WMo3SeTe7 in Pm, isolated sheet, 1-layer; PBE+D3(BJ); density of states within about 0.2 eV of the Fermi level: 0.291 states/eV per atom
Li2FeNiO4 in I-4m2, (100) face, thickness t = 3.9 Å; PW91; density of states within about 0.2 eV of the Fermi level: 0.512 states/eV per atom; spin polarisation near the Fermi level: -23.89 %; largest spin moment on one atom: 3.222 μB
gamma-titanium aluminide in P4/mmm, (110) face, thickness t = 10.0 Å; PBE; density of states within about 0.2 eV of the Fermi level: 0.907 states/eV per atom
1T-TiSe2 in P-3m1; rSCAN; density of states within about 0.2 eV of the Fermi level: 0.237 states/eV per atom; mean Fermi velocity: 3.271 10⁵ m/s
Mn3Ir in P63/mmc; PBE; density of states within about 0.2 eV of the Fermi level: 1.080 states/eV per atom
hcp ruthenium, (0001) face, thickness t = 10.6 Å; PBEsol; density of states within about 0.2 eV of the Fermi level: 1.136 states/eV per atom
LiRuGa2 in Fm-3m, (110) face, thickness t = 10.7 Å; r2SCAN; density of states within about 0.2 eV of the Fermi level: 0.441 states/eV per atom
L12 ScIn3, (111) face, thickness t = 5.1 Å; LDA (remark: doubtful); density of states within about 0.2 eV of the Fermi level: 1.006 states/eV per atom